{"compound": "gallium monosulfide (GaS)", "space_group": "P6_3/mmc", "system": "β-GaS-type phase, tensile loading in the [0001] direction, all other stresses zero", "method": "r2SCAN+rVV10", "remark": "the structure may change to another form before the highest stress", "strain energy (at 10% tensile strain) [meV/atom]": 12.3, "strain energy (at 12.5% tensile strain) [meV/atom]": 16.2}
{"compound": "niobium trialuminide (NbAl3)", "space_group": "I4/mmm", "system": "D0_22, uniaxial-stress compression along [100], lateral stresses relaxed to zero", "method": "r2SCAN meta-GGA", "remark": "past the first instability in r2SCAN", "strain energy (at 12% compressive strain) [meV/atom]": 164.3, "strain energy (at 13% compressive strain) [meV/atom]": 190.2, "strain energy (at 14% compressive strain) [meV/atom]": 215.3}
{"compound": "palladium (Pd)", "space_group": "Fm-3m", "system": "under [100] uniaxial tensile stress", "method": "r2SCAN meta-GGA", "remark": "a lower, probably false magnetic state was set aside; past the first instability in r2SCAN", "strain energy (at 37.5% tensile strain) [meV/atom]": 480.3, "strain energy (at 40% tensile strain) [meV/atom]": 529.5, "strain energy (at 42.5% tensile strain) [meV/atom]": 578.5, "strain energy (at 45% tensile strain) [meV/atom]": 626.8}
{"compound": "moly disilicide (MoSi2)", "space_group": "P6_222", "system": "C40-type structure, tensile axis [0001], uniaxial stress state", "method": "r2SCAN meta-GGA", "remark": "treated as a metal, though r2SCAN gives it a small gap", "strain energy (at 1% tensile strain) [meV/atom]": 1.6, "strain energy (at 2.5% tensile strain) [meV/atom]": 9.3, "strain energy (at 5% tensile strain) [meV/atom]": 34.4, "strain energy (at 7.5% tensile strain) [meV/atom]": 71.8, "strain energy (at 10% tensile strain) [meV/atom]": 118.6, "strain energy (at 12.5% tensile strain) [meV/atom]": 172.2}